Simulation summary

| formula | system | theory | remark | result |
|---|---|---|---|---|
| Si-doped GaAs (F-43m, 6.25% of As sites substituted, 1.4×10²¹ cm⁻³) | periodic array of neutral dopants, at the undoped r2SCAN lattice, no spin-orbit coupling | TASK on r2SCAN geometries | not checked against measurements | penetration of the Fermi level into the valence band of the impurity-free host with as many holes in a uniform negative background 0.362 eV |
| Al-doped Si (Fd-3m, 9.2×10²⁰ cm⁻³, 1.85 at.% substitutional Al) | periodic array of neutral dopants, at the undoped r2SCAN lattice, no spin-orbit coupling | r2SCAN | not checked against measurements | hole Fermi energy measured down from the top of the valence band 0.278 eV; conduction band edge energy measured from the Fermi level 0.956 eV |
| niobium-doped 2H-MoS2 (P63/mmc) at a doping level of 7.7×10²⁰ atoms/cm³ (4.17% Mo-site substitution) | bulk layered crystal, periodic array of neutral dopants, at the undoped r2SCAN+rVV10 lattice, no spin-orbit coupling | r2SCAN on r2SCAN+rVV10 geometries | not checked against measurements | EF depth below EV (undoped host in the RBA, same hole density p) 0.382 eV; DOS at the Fermi level in the rigid-band approximation (undoped host, same hole density) 3.4e+21 per eV per cm³ |
| bulk InP (F-43m) in which 1.56% of the phosphorus sites are occupied by silicon (impurity density 3.1×10²⁰ cm⁻³) | periodic array of neutral dopants, at the undoped r2SCAN+rVV10 lattice, no spin-orbit coupling | TASK on r2SCAN geometries | not checked against measurements | EF depth below EV (undoped host in the RBA, same hole density p) 0.116 eV; DOS at the Fermi level in the rigid-band approximation (undoped host, same hole density) 4e+21 per eV per cm³ |
| Ga-doped Si (Fd-3m, 7.7×10²⁰ cm⁻³, 1.56 at.% substitutional Ga) | periodic array of neutral dopants, at the undoped r2SCAN lattice, no spin-orbit coupling | TASK on r2SCAN geometries | not checked against measurements | EF depth below EV (undoped host in the RBA, same hole density p) 0.290 eV; DOS at the Fermi level in the rigid-band approximation (undoped host, same hole density) 4.2e+21 per eV per cm³ |
| GaN (space group P6_3mc) doped with 9.2×10²⁰ cm⁻³ of Mg replacing 2.08% of the Ga atoms | periodic array of neutral dopants, at the undoped r2SCAN lattice, no spin-orbit coupling | r2SCAN | not checked against measurements | hole Fermi energy measured down from the top of the valence band 0.120 eV; conduction band edge energy measured from the Fermi level 2.477 eV |
| heavily aluminum-doped 3C-SiC (F-43m) with 0.926% silicon-site substitution (4.5×10²⁰ cm⁻³) | periodic array of neutral dopants, at the undoped r2SCAN lattice, no spin-orbit coupling | TASK on r2SCAN geometries | not checked against measurements | penetration of the Fermi level into the valence band of the impurity-free host with as many holes in a uniform negative background 0.068 eV |
| InAs (F-43m) with C on 6.25% of the As sites (1.1×10²¹ cm⁻³) | periodic array of neutral dopants, at the undoped r2SCAN+rVV10 lattice, no spin-orbit coupling | LAK on r2SCAN geometries | not checked against measurements | penetration of the Fermi level into the valence band of the impurity-free host with as many holes in a uniform negative background 0.271 eV |
| P-4m2 Si3Ge with 1.9×10²⁰ Al atoms/cm³ occupying 1.56% of the Ge positions | ordered alloy, periodic array of neutral dopants, at the undoped r2SCAN lattice, no spin-orbit coupling | LAK on r2SCAN geometries | not checked against measurements | penetration of the Fermi level into the valence band of the impurity-free host with as many holes in a uniform negative background 0.120 eV |
| Ge (Fd-3m) with In on 3.12% of the Ge sites (1.4×10²¹ cm⁻³) | periodic array of neutral dopants, at the undoped r2SCAN lattice, no spin-orbit coupling, conduction band edge taken at L | r2SCAN | not checked against measurements | penetration of the Fermi level into the valence band of the impurity-free host with as many holes in a uniform negative background 0.492 eV |
| SiGe (F-43m) with Ga on 1.56% of the Si sites (3.7×10²⁰ cm⁻³) | ordered alloy, periodic array of neutral dopants, at the undoped r2SCAN lattice, no spin-orbit coupling | LAK on r2SCAN geometries | not checked against measurements | penetration of the Fermi level into the valence band of the impurity-free host with as many holes in a uniform negative background 0.187 eV |
| Al-doped SiGe (F-43m, 6.25% of Si sites substituted, 1.5×10²¹ cm⁻³) | ordered alloy, periodic array of neutral dopants, at the undoped r2SCAN lattice, no spin-orbit coupling | LAK on r2SCAN geometries | not checked against measurements | hole Fermi energy measured down from the top of the valence band 0.403 eV; conduction band edge energy measured from the Fermi level 1.436 eV |
| 3C-SiC (F-43m) with Ga on 6.25% of the Si sites (3.0×10²¹ cm⁻³) | periodic array of neutral dopants, at the undoped r2SCAN lattice, no spin-orbit coupling | LAK on r2SCAN geometries | not checked against measurements | hole Fermi energy measured down from the top of the valence band 0.208 eV; conduction band edge energy measured from the Fermi level 2.324 eV |
| Si:In (Fd-3m, 3.12 at.% substitutional, N_In = 1.5×10²¹ cm⁻³) | periodic array of neutral dopants, at the undoped r2SCAN lattice, no spin-orbit coupling | LAK on r2SCAN geometries | not checked against measurements | penetration of the Fermi level into the valence band of the impurity-free host with as many holes in a uniform negative background 0.390 eV |
| B-doped Ge (Fd-3m, 8.1×10²⁰ cm⁻³, 1.85 at.% substitutional B) | periodic array of neutral dopants, at the undoped r2SCAN lattice, no spin-orbit coupling, conduction band edge taken at L | HSE06 on r2SCAN geometries | not checked against measurements | penetration of the Fermi level into the valence band of the impurity-free host with as many holes in a uniform negative background 0.367 eV |
| GaN (P63mc) with Zn on 1.39% of the Ga sites (6.1×10²⁰ cm⁻³) | periodic array of neutral dopants, at the undoped r2SCAN lattice, no spin-orbit coupling | TASK on r2SCAN geometries | not checked against measurements | hole Fermi energy measured down from the top of the valence band 0.075 eV; conduction band edge energy measured from the Fermi level 2.988 eV |
| aluminum-doped 4H-SiC (P6_3mc) containing 1.3×10²¹ cm⁻³ of substitutional Al_Si (2.78% of that sublattice) | periodic array of neutral dopants, site beside 4 C (hexagonal), at the undoped r2SCAN lattice, site symmetry 3m, no spin-orbit coupling | LAK on r2SCAN geometries | not checked against measurements; another form is close in energy, and other methods may prefer it | EF depth below EV (undoped host in the RBA, same hole density p) 0.200 eV; DOS at the Fermi level in the rigid-band approximation (undoped host, same hole density) 1e+22 per eV per cm³ |
| V-doped 2H-WS2 (P63/mmc, 12.5% of W sites substituted, 2.3×10²¹ cm⁻³) | bulk layered crystal, periodic array of neutral dopants, at the undoped r2SCAN+rVV10 lattice, no spin-orbit coupling | LAK on r2SCAN+rVV10 geometries | not checked against measurements | EF depth below EV (undoped host in the RBA, same hole density p) 0.759 eV; DOS at the Fermi level in the rigid-band approximation (undoped host, same hole density) 9.1e+21 per eV per cm³ |
| SiGe (F-43m) with Al on 0.926% of the Ge sites (2.2×10²⁰ cm⁻³) | ordered alloy, periodic array of neutral dopants, at the undoped r2SCAN lattice, no spin-orbit coupling | r2SCAN | not checked against measurements | EF depth below EV (undoped host in the RBA, same hole density p) 0.137 eV; DOS at the Fermi level in the rigid-band approximation (undoped host, same hole density) 2.5e+21 per eV per cm³ |
| GaAs (F-43m) with Ge on 3.12% of the As sites (6.9×10²⁰ cm⁻³) | periodic array of neutral dopants, at the undoped r2SCAN lattice, no spin-orbit coupling | TASK on r2SCAN geometries | not checked against measurements | penetration of the Fermi level into the valence band of the impurity-free host with as many holes in a uniform negative background 0.235 eV |
| bulk SiGe (F-43m) in which 3.7% of the germanium sites are occupied by boron (impurity density 8.7×10²⁰ cm⁻³) | ordered alloy, periodic array of neutral dopants, at the undoped r2SCAN lattice, no spin-orbit coupling | LAK on r2SCAN geometries | not checked against measurements | hole Fermi energy measured down from the top of the valence band 0.314 eV; conduction band edge energy measured from the Fermi level 1.399 eV |
| bulk SiGe (F-43m) in which 0.926% of the silicon sites are occupied by indium (impurity density 2.2×10²⁰ cm⁻³) | ordered alloy, periodic array of neutral dopants, at the undoped r2SCAN lattice, no spin-orbit coupling | TASK on r2SCAN geometries | not checked against measurements | EF depth below EV (undoped host in the RBA, same hole density p) 0.153 eV; DOS at the Fermi level in the rigid-band approximation (undoped host, same hole density) 2.2e+21 per eV per cm³ |
| 3C-SiC (F-43m) with B on 6.25% of the C sites (3.0×10²¹ cm⁻³) | periodic array of neutral dopants, at the undoped r2SCAN lattice, no spin-orbit coupling | TASK on r2SCAN geometries | not checked against measurements | penetration of the Fermi level into the valence band of the impurity-free host with as many holes in a uniform negative background 0.273 eV |
| V-doped 2H-MoSe2 (P63/mmc, 12.5% of Mo sites substituted, 2.0×10²¹ cm⁻³) | bulk layered crystal, periodic array of neutral dopants, at the undoped r2SCAN+rVV10 lattice, no spin-orbit coupling | r2SCAN on r2SCAN+rVV10 geometries | not checked against measurements | EF depth below EV (undoped host in the RBA, same hole density p) 0.466 eV; DOS at the Fermi level in the rigid-band approximation (undoped host, same hole density) 1.3e+22 per eV per cm³ |
| Mg-doped InP (F-43m, 6.25% of In sites substituted, 1.2×10²¹ cm⁻³) | periodic array of neutral dopants, at the undoped r2SCAN+rVV10 lattice, no spin-orbit coupling | TASK on r2SCAN geometries | not checked against measurements | penetration of the Fermi level into the valence band of the impurity-free host with as many holes in a uniform negative background 0.283 eV |
| GaAs (F-43m) with Zn on 3.7% of the Ga sites (8.1×10²⁰ cm⁻³) | periodic array of neutral dopants, at the undoped r2SCAN lattice, no spin-orbit coupling | HSE06 on r2SCAN geometries | not checked against measurements | EF depth below EV (undoped host in the RBA, same hole density p) 0.255 eV; DOS at the Fermi level in the rigid-band approximation (undoped host, same hole density) 5e+21 per eV per cm³ |
| In-doped Si (Fd-3m, 7.7×10²⁰ cm⁻³, 1.56 at.% substitutional In) | periodic array of neutral dopants, at the undoped r2SCAN lattice, no spin-orbit coupling | r2SCAN | not checked against measurements | EF depth below EV (undoped host in the RBA, same hole density p) 0.257 eV; DOS at the Fermi level in the rigid-band approximation (undoped host, same hole density) 4.7e+21 per eV per cm³ |
| 3C-SiC (space group F-43m) doped with 1.8×10²¹ cm⁻³ Ga occupying 3.7% of the Si sites | periodic array of neutral dopants, at the undoped r2SCAN lattice, no spin-orbit coupling | LAK on r2SCAN geometries | not checked against measurements; the Fermi level is uncertain | hole Fermi energy measured down from the top of the valence band 0.194 eV; conduction band edge energy measured from the Fermi level 2.223 eV |
| bulk SiGe (F-43m) in which 3.12% of the germanium sites are occupied by boron (impurity density 7.3×10²⁰ cm⁻³) | ordered alloy, periodic array of neutral dopants, at the undoped r2SCAN lattice, no spin-orbit coupling | r2SCAN | not checked against measurements | EF depth below EV (undoped host in the RBA, same hole density p) 0.296 eV; DOS at the Fermi level in the rigid-band approximation (undoped host, same hole density) 4e+21 per eV per cm³ |
| vanadium-doped 2H-MoSe2 (P63/mmc) at a doping level of 5.0×10²⁰ atoms/cm³ (3.12% Mo-site substitution) | bulk layered crystal, periodic array of neutral dopants, at the undoped r2SCAN+rVV10 lattice, no spin-orbit coupling | LAK on r2SCAN+rVV10 geometries | not checked against measurements; the sampled k-points may miss some valleys | penetration of the Fermi level into the valence band of the impurity-free host with as many holes in a uniform negative background 0.243 eV |
| phosphorus-doped 2H-WSe2 (P63/mmc) at a doping level of 5.0×10²⁰ atoms/cm³ (1.56% Se-site substitution) | bulk layered crystal, periodic array of neutral dopants, at the undoped r2SCAN+rVV10 lattice, no spin-orbit coupling | LAK on r2SCAN+rVV10 geometries | not checked against measurements; the sampled k-points may miss some valleys | hole Fermi energy measured down from the top of the valence band 0.241 eV; conduction band edge energy measured from the Fermi level 1.379 eV |
| bulk InAs (F-43m) in which 3.12% of the indium sites are occupied by cadmium (impurity density 5.6×10²⁰ cm⁻³) | periodic array of neutral dopants, at the undoped r2SCAN+rVV10 lattice, no spin-orbit coupling | HSE06 on r2SCAN geometries | not checked against measurements | EF depth below EV (undoped host in the RBA, same hole density p) 0.190 eV; DOS at the Fermi level in the rigid-band approximation (undoped host, same hole density) 4.5e+21 per eV per cm³ |